Formula, Space group, Case, Theory, Remark, Isotropic ²⁷Al hyperfine coupling a [MHz], Axial ²⁷Al hyperfine coupling b (A∥ = a + 2b) [MHz]
alpha-aluminium oxide, -, "vacancy-C pair (V_Al–C_Al), charge 0, spin 1, about C1 symmetry, nucleus: Al with 6 O at 1.81 to 2.05 Å, 10.75 Å from the atom with the most spin", hybrid DFT (HSE06), the ground state is unsure; the isotropic part lacks core polarization, -10.7, 0.46
wurtzite AlN, P63mc, "Zn on Al's site next to a vacancy of Al, charge 0, spin 1, about Cs symmetry, nucleus: Al with 4 N at 1.87 to 1.88 Å, 3.82 Å from the atom with the most spin, mean of 2 alike", r2SCAN on HSE06 geometries, the ground state is unsure; may be spin-contaminated; the isotropic part lacks core polarization, -14.5, 0.52